{"compound": "(P, N) co-doped rutile TiO2 with 1 P replacing Ti and 1 N replacing O in 8 formula units", "system": "lowest-energy arrangement identified, zero stress, space group P1, ideal rutile cell setting with a ≤ b", "method": "LDA", "remark": "not checked against measurements; undoped rutile TiO2 comes out much too soft; includes local shifts around the defects", "avg. Ti polar shift ∥ a [Å]": 0.008, "avg. Ti polar shift ∥ b [Å]": 0.020, "average polar displacement of Ti along c [Å]": 0.025}
{"compound": "TiO2 (rutile)", "system": "(100) film clamped to the lattice of IrO2, space group Pnn2, the ideal rutile cell's axes", "method": "PBEsol", "remark": "not checked against measurements; undoped rutile TiO2 comes out much too soft", "avg. Ti polar shift ∥ a [Å]": 0.000, "avg. Ti polar shift ∥ b [Å]": 0.000, "average polar displacement of Ti along c [Å]": 0.235}
{"compound": "8-formula-unit SrTiO3 perovskite supercell with 3 Ca substituted for Sr", "system": "one quasi-random atomic arrangement, vanishing stress tensor, symmetry Pm, pseudo-cubic axes a, b, c from shortest to longest", "method": "LDA", "remark": "not checked against measurements; the perovskite cell's tilts and polarity may come from its cation order; omits the quantum motion that keeps real SrTiO3 non-polar; includes local shifts around the defects", "avg. Ti polar shift ∥ a [Å]": 0.000, "avg. Ti polar shift ∥ b [Å]": 0.056, "average polar displacement of Ti along c [Å]": 0.031}
{"compound": "perovskite SrTiO3 supercell of 4 formula units with 1 Ti replaced by Ca and 1 O removed", "system": "minimum-energy configuration among those sampled, fully optimized, Cm symmetry, a ≤ b ≤ c in pseudocubic notation", "method": "r²SCAN+rVV10", "remark": "not checked against measurements; the perovskite cell is partly reconstructed; an anion lies between two sites, so this means little; omits the quantum motion that keeps real SrTiO3 non-polar; includes local shifts around the defects", "avg. Ti polar shift ∥ a [Å]": 0.177, "avg. Ti polar shift ∥ b [Å]": 0.015, "average polar displacement of Ti along c [Å]": 0.189}